At the TASK on r2SCAN geometries level, MgZnO2 (Pmc21) with 12.5% of the Zn sites occupied by Sb (2.6×10²¹ cm⁻³) (chemically ordered alloy, neutral supercell dopants, host r2SCAN lattice constants, m site symmetry, SOC neglected) (remark: not checked against measurements; the host is distorted throughout the cell; another form is close in energy, and other methods may prefer it) shows a theoretical mean energy of the lowest majority-spin impurity band in the gap above the valence band edge of 1.03 eV, a theoretical bottom of the lowest majority-spin impurity band in the gap, above the valence band edge of 0.79 eV, a theoretical lowest spin-majority gap impurity band, upper edge above the VBM of 1.12 eV, a degree of filling of the lowest majority-spin impurity band in the forbidden gap of 100 %, a Sb contribution to the lowest impurity band within the band gap, majority-spin channel of 24 % and a projection onto Sb's neighbours of the lowest-lying spin-majority in-gap impurity band of 61 %.
According to LAK on r2SCAN geometries, MgZnO2 (Pmc21) with 12.5% of the Mg sites occupied by Sb (2.6×10²¹ cm⁻³) (chemically ordered alloy, neutral supercell dopants, host r2SCAN lattice constants, m site symmetry, SOC neglected) (remark: not checked against measurements; the host is distorted throughout the cell; another form is close in energy, and other methods may prefer it) has a theoretical mean energy of the lowest majority-spin impurity band in the gap above the valence band edge of 0.53 eV, a theoretical bottom of the lowest majority-spin impurity band in the gap, above the valence band edge of 0.26 eV, a theoretical lowest spin-majority gap impurity band, upper edge above the VBM of 0.63 eV, a degree of filling of the lowest majority-spin impurity band in the forbidden gap of 100 %, a Sb contribution to the lowest impurity band within the band gap, majority-spin channel of 21 % and a projection onto Sb's neighbours of the lowest-lying spin-majority in-gap impurity band of 57 %.
According to TASK on r2SCAN geometries, AlN:C (P63mc, [C] = 3.0×10²¹ cm⁻³, 6.25% of Al sites) (neutral dopants repeated periodically, r2SCAN lattice constants of the undoped host, site symmetry m (C_s), SOC neglected) (remark: not checked against measurements) has a theoretical mean energy of the lowest majority-spin impurity band in the gap above the valence band edge of 0.54 eV, a theoretical bottom of the lowest majority-spin impurity band in the gap, above the valence band edge of 0.19 eV, a theoretical lowest spin-majority gap impurity band, upper edge above the VBM of 0.72 eV, a degree of filling of the lowest majority-spin impurity band in the forbidden gap of 100 %, a C contribution to the lowest impurity band within the band gap, majority-spin channel of 2 % and a projection onto C's neighbours of the lowest-lying spin-majority in-gap impurity band of 66 %.
According to TASK on r2SCAN geometries, SiC (polytype 3C, space group F-43m, dopant Be, C-site dopant occupancy 3.12%, concentration 1.5×10²¹ cm⁻³) (periodically repeated neutral impurity with -42m point symmetry, at the pure host's r2SCAN lattice constants, SOC not included) (remark: not checked against measurements; another form is close in energy, and other methods may prefer it; the valence band edge is ill-defined) has a theoretical mean energy of the lowest majority-spin impurity band in the gap above the valence band edge of 0.34 eV, a theoretical bottom of the lowest majority-spin impurity band in the gap, above the valence band edge of 0.14 eV, a theoretical lowest spin-majority gap impurity band, upper edge above the VBM of 0.75 eV, a degree of filling of the lowest majority-spin impurity band in the forbidden gap of 100 %, a Be contribution to the lowest impurity band within the band gap, majority-spin channel of 25 % and a projection onto Be's neighbours of the lowest-lying spin-majority in-gap impurity band of 28 %.